Co5Ni3SiGe3 (space group P3m1, no. 156) by GGA-PBEsol -> total magnetic moment per atom 0.1 Bohr magnetons per atom
VSiC2 (space group Pm) by GGA-PBEsol -> total magnetic moment per atom 0.0 Bohr magnetons per atom
nickel indium vanadium oxide (Ni2InVO6) (space group R3, no. 146) by PBE+U -> total magnetic moment per atom 0.0 Bohr magnetons per atom
cerium oxide (CeO) (space group R3m, no. 160) by PBE+D3(BJ) (remark: not the ground state) -> total magnetic moment per atom 0.1 Bohr magnetons per atom
Hf3VO8 (space group Cmmm) by GGA-PBEsol -> total magnetic moment per atom 0.1 Bohr magnetons per atom
Sc2FeO3S (space group P-6m2, no. 187), AFM stacking of FM (0001) layers by GGA-PBEsol -> total magnetic moment per atom 0.0 Bohr magnetons per atom
hafnium vanadium titanium oxide (HfVTiO6) (space group P3m1, no. 156), at 10 GPa by r²SCAN -> total magnetic moment per atom 0.1 Bohr magnetons per atom
CoPtNi (space group P3m1) by GGA-PBE -> total magnetic moment per atom 0.9 Bohr magnetons per atom